Calculated properties

- Ta5NbC6 (#164): PET-MAD-S 1.6 (machine-learned potential) second-order elastic constant C44 201.8 GPa
- KMoS2 (P-1): DFT-PBEsol longest S–neighbour distance in the first coordination sphere 2.599 Å
- IrO2 (#136), under biaxial strain of -0.75% in the (001) plane: LAK average DOS within approximately ±0.2 eV of the Fermi level 0.468 states/eV per atom
- GeZr2O6 (#5): mBJ me* 1.44 mₑ
- ordered BiSbSe0.5Te2.5, freestanding sheet: DFT-PBE (remark: doubtful) EA 4.45 eV
- G-phase Zr6Co16Ge7: DFT-PBE calculated Eg sampled on the k-grid (possibly larger than the full-zone gap, set to 0 when less than 0.1 eV) 0.00 eV
- ordered TiS1.5Se0.5, freestanding sheet, -1% uniaxial strain along the shortest lattice vector: DFT (r2SCAN) EA 5.81 eV
- Si5P6O25 (#148), under biaxial strain of +3.6% in the (0001) plane: HSE06@PBE calculated bandgap energy 7.23 eV